Simulation summary

At the r2SCAN ΔSCF on r2SCAN+rVV10 geometries level, a surface Zn atom (bonded to 3 O, and to O of the adsorbate; 1.4 Å below the adsorbate-free surface's top heavy atom) beside the adsorbed product of the step O-GaMe2* + H2O → O-GaMe(OH)* + CH4 (earlier: GaMe3 binds at O-H and loses Me as CH4) on hydroxyl-terminated wurtzite ZnO(0001) with bridging OH at a surface density of 5.6 nm⁻² (coverage 0.92 per nm²) (remark: its lab check passed, but had no case like this; the slab has an unscreened polarization field; the slab's own field lowers the top's lines by roughly 0.2 eV against the substrate's; its calibration, in a metal, may not carry over; the product may have lower forms) shows a binding energy E_b of the zinc 2p3/2 level with respect to the vacuum level of the surface without adsorbates (calibrated to one measured line) of 1024.03 eV.